DFT results

| Compound | Space group | Method | Remark | Lowest direct exciton energy (G0W0+BSE) [eV] |
|---|---|---|---|---|
| hexagonal AlGa$_2$P$_3$ | P6$_3$mc, no. 186 | G0W0 with the Wannier-Mott model (from r²SCAN) | with the binding by the Wannier-Mott model | 2.79 |